First-principles data

* Ge-doped InAlP2 (P-4m2, 3.12% of Al sites substituted, 3.4×10²⁰ cm⁻³), ordered alloy, periodic array of neutral dopants, at the undoped r2SCAN lattice, no spin-orbit coupling: r2SCAN (remark: not checked against measurements) proportion of the CBM wavefunction residing on Ge 1.4 %, minority-spin CBM minus majority-spin CBM 0.007 eV